Relaxed structures from a DFT study of F on O's site next to a vacancy of O in ZrSiO4 (I41/amd)

They can include metastable forms, forms that only their symmetry keeps from distorting, and reference structures, such as a clean host or a free molecule. Many lattices were held, and may come from another functional. Learned potentials proposed many of the starting structures, and made any amorphous part.

A supercell with the defect (1 F, 118 O, 30 Si and 30 Zr atoms, charge -2, net moment 1 μB), relaxed in HSE06:
179
Lattice="-9.9342 3.3114 -8.982 3.3114 9.9342 8.982 9.9342 -3.3114 -8.982" pbc="T T T"
O 0.009 0.457 -16.804
Si 0.011 1.675 -15.725
O 1.247 1.737 -14.678
O -1.203 1.665 -14.648
Zr -3.297 1.596 -14.213
O 3.294 -0.442 -13.802
O 0 3.757 -13.136
Zr 0.019 1.637 -12.722
O -4.531 1.64 -12.304
O -2.094 1.68 -12.309
O 2.113 1.694 -12.311
O 2.08 4.974 -11.65
Zr 6.593 -1.66 -11.221
Si -3.31 1.65 -11.233
Si 3.319 1.664 -11.226
Zr -0.012 4.967 -11.231
O -0.05 0.484 -10.845
O -6.617 2.869 -10.814
O 0.015 2.909 -10.784
O -3.314 2.871 -10.153
O 3.314 2.883 -10.151
O 3.313 7.059 -10.153
O 3.319 0.456 -10.142
Si -0.014 1.66 -9.742
Si 6.62 1.65 -9.723
Zr -3.317 4.96 -9.728
Zr 3.287 4.969 -9.719
O 5.395 -1.658 -9.325
O 7.829 -1.664 -9.308
O -5.404 4.946 -9.311
O -1.226 4.975 -9.305
O 1.207 4.988 -9.306
O 5.389 4.957 -9.298
O 1.204 1.641 -8.655
O -1.226 1.672 -8.65
O 1.219 8.277 -8.654
O 5.404 1.654 -8.647
Si 6.601 -1.663 -8.238
Zr -3.322 1.646 -8.229
Zr 3.303 1.639 -8.235
Si -6.622 4.967 -8.234
Si -0.01 4.974 -8.227
Zr 3.313 8.282 -8.218
O 3.353 -0.428 -7.789
O 3.287 3.737 -7.826
O -3.31 3.751 -7.809
O -3.32 6.185 -7.811
O 3.32 6.166 -7.818
O 6.614 -0.448 -7.158
O 6.638 3.737 -7.158
O -6.626 3.753 -7.152
O 0.001 3.755 -7.158
O -6.598 6.19 -7.166
O 6.614 6.178 -7.153
O -0.01 6.19 -7.15
Zr 6.621 1.637 -6.728
Zr -0.012 1.663 -6.738
Si 3.322 4.947 -6.738
Si -3.309 4.97 -6.732
Zr 0.012 8.278 -6.678
O 2.124 8.279 -6.364
O 4.511 8.279 -6.359
O 8.721 1.649 -6.318
O -4.539 1.657 -6.313
O -2.103 1.665 -6.312
O 2.088 1.651 -6.317
O 4.526 1.664 -6.313
O -4.52 8.282 -6.306
O -2.084 8.265 -6.29
O 4.558 4.884 -5.692
O -4.526 4.965 -5.654
O -2.093 4.984 -5.654
O 2.109 4.959 -5.661
O 8.714 4.969 -5.663
Si -3.323 1.658 -5.237
Si 3.306 1.656 -5.239
Si 9.936 1.652 -5.24
Zr -6.627 4.963 -5.24
Zr 0.019 5.021 -5.228
Zr 6.621 4.964 -5.238
Si -3.302 8.275 -5.221
Si 3.294 8.278 -5.21
O -0.007 0.444 -4.818
O 6.62 0.425 -4.824
O -0.005 2.88 -4.823
O 6.636 2.859 -4.822
O -6.614 7.069 -4.824
O 0.144 7.075 -4.805
O 6.606 7.061 -4.82
O 0.143 9.479 -4.807
O 3.563 6.966 -4.276
O 3.562 9.592 -4.276
O 3.306 0.431 -4.169
O -3.312 2.877 -4.162
O 3.307 2.862 -4.153
O 9.929 2.876 -4.167
O -3.327 7.061 -4.139
O -3.326 9.489 -4.14
Si 0.849 8.278 -3.781
Si 6.621 1.639 -3.747
Si -0.009 1.668 -3.744
Zr -3.306 4.967 -3.741
Zr 3.335 4.986 -3.739
Zr 9.934 4.969 -3.741
Si -6.639 8.282 -3.747
Si 6.578 8.276 -3.722
O 1.221 4.945 -3.327
O 5.427 4.923 -3.327
O -5.396 4.966 -3.319
O -1.217 4.984 -3.326
O 7.849 4.962 -3.321
O 5.404 1.643 -2.668
O 7.834 1.65 -2.663
O -1.226 1.661 -2.664
O 1.209 1.654 -2.665
O -5.432 8.281 -2.656
O 7.846 8.278 -2.693
F -1.334 8.277 -2.605
O 5.406 8.276 -2.615
Zr 2.978 8.278 -2.431
Zr 3.307 1.657 -2.251
Si 0.004 4.974 -2.253
Si 6.632 4.952 -2.241
Zr -3.372 8.276 -2.217
O 3.269 6.14 -1.863
O 3.336 3.715 -1.803
O -3.307 3.751 -1.826
O 9.929 3.751 -1.824
O -3.322 6.182 -1.815
O 9.931 6.179 -1.823
O -3.323 10.371 -1.82
O 6.627 3.733 -1.165
O -0.001 3.752 -1.179
O -0.026 6.178 -1.166
O 6.634 6.162 -1.161
O -0.026 10.38 -1.164
Zr -0.012 1.66 -0.751
Si 3.309 4.964 -0.761
Zr 0.018 8.28 -0.797
Zr 6.551 8.273 -0.772
Si 9.931 4.964 -0.737
Si -3.31 11.592 -0.747
O 2.086 8.28 -0.355
O 2.093 1.654 -0.329
O -2.115 8.281 -0.336
O 4.615 8.283 -0.174
O -2.097 4.956 0.333
O 2.095 4.955 0.329
O 4.526 4.985 0.329
O 8.711 4.956 0.335
O -4.53 11.594 0.32
O -2.099 11.593 0.334
Zr 0.001 4.978 0.744
Si 3.305 8.284 0.731
Zr 6.632 4.975 0.755
Si -3.312 8.27 0.754
O -0.013 2.884 1.149
O 6.661 7.041 1.189
O 0.016 7.051 1.182
O 0.015 9.507 1.182
O 3.26 7.067 1.832
O 9.916 7.054 1.825
O 3.257 9.498 1.834
Zr 3.317 4.978 2.237
Si 0.001 8.279 2.241
Si 6.632 8.272 2.243
Zr -3.348 11.588 2.261
O 1.222 4.961 2.668
O 1.206 8.28 3.339
O 5.401 8.275 3.312
O 7.837 8.256 3.342
Zr 3.302 8.287 3.729
O 3.307 6.191 4.164
O -0.002 10.373 4.821
Zr 6.625 8.273 5.236
O 2.094 8.279 5.661
O 4.528 8.28 5.656
Si 3.313 8.28 6.737
O 3.312 9.5 7.81
